| Compound | Space group | System | Functional | EA [eV] |
|---|---|---|---|---|
| MgTi3O6 | - | (11-20)-oriented film, about 8 Å thick (on the ordered crystal's own axes), with Se for the outermost O | HISS | 4.74 |
| orthorhombic InPbClI2 | Cmcm, no. 63 | two-dimensional crystal, 3 layers | HSE06 | 2.99 |